First-principles data

formula & space group & case & functional & bulk modulus B [GPa] & expt. \\
\hline
cubic Cs₂AgGaF₆ (cesium silver gallium fluoride) & Fm3̄m, cubic & - & r2SCAN+rVV10 & 58 & - \\
Sr$_3$Pd$_5$Zn$_4$ & #12 & - & r2SCAN & 81 & - \\
NbVC$_2$ & #166 & - & r2SCAN & 286 & - \\
Re$_2$SiAs$_2$ & #116 & - & r2SCAN+rVV10 & 223 & - \\
antifluorite Li2S & Fm-3m & - & PBE & 41 & bulk modulus = 52 GPa \\
SrIrZn$_2$ & #166 & - & r2SCAN & 74 & - \\
LiB$_4$N$_4$ & #187 & - & PBE & 132 & - \\
TbOsSi$_2$ & #63 & spin polarization neglected & PBE & 132 & - \\
Mg$_4$VO$_5$ & #87 & - & r2SCAN & 172 & - \\
CsNaCrO$_4$ & #173 & - & r2SCAN+rVV10 & 28 & - \\
Ra$_4$Ba$_2$Au$_3$As$_3$ & #139 & - & r2SCAN+rVV10 & 39 & - \\
Ni$_6$As & #176 & - & PBE & 186 & - \\